DFT (r2SCAN) predicts that a Zn atom (neighbours O at 1.94, 2.15 and 2.26 Å; H at 1.62 Å; nearest metal Zn at 2.80 Å; 1.34 Å from the defect) at an O vacancy holding one H (charge 0; as H on metal; the missing O was bonded to 1 In and 2 Zn; nearest metals Zn at 1.3 Å, Zn at 2.1 Å, In at 2.1 Å, Ga at 3.1 Å and Zn at 3.7 Å) in underdense amorphous InGaZnO4 of density 5.53 g/cm³ (remark: not checked against measurements; a learned potential made the glass; it may ionize in a larger cell; the isotropic part lacks core polarization; this form is never the stable one in HSE06) has an isotropic ⁶⁷Zn hyperfine coupling of 69.8 MHz, a principal ⁶⁷Zn hyperfine value (smallest in size) of 61.9 MHz, a principal ⁶⁷Zn hyperfine value (middle in size) of 66.1 MHz and a principal ⁶⁷Zn hyperfine value (largest in size) of 81.2 MHz.
DFT (r2SCAN) gives a Zn atom (neighbours O at 1.99, 2.04, 2.09, 2.11 and 2.15 Å; nearest metal Zn at 3.01 Å; 3.95 Å from the defect) at interstitial H (charge 0; as H on metal; nearest metals Zn at 1.8 Å, Zn at 1.8 Å, Zn at 2.6 Å, Zn at 2.7 Å and Zn at 3.1 Å) in amorphous ternary oxide containing gallium and zinc in a mole ratio of 1 to 5 (remark: a learned potential made the glass; the structure isn't a minimum in HSE06; the isotropic part lacks core polarization; this form is never the stable one in HSE06) an isotropic ⁶⁷Zn hyperfine coupling of -10.8 MHz, a principal ⁶⁷Zn hyperfine value (smallest in size) of -8.8 MHz, a principal ⁶⁷Zn hyperfine value (middle in size) of -10.1 MHz and a principal ⁶⁷Zn hyperfine value (largest in size) of -13.6 MHz.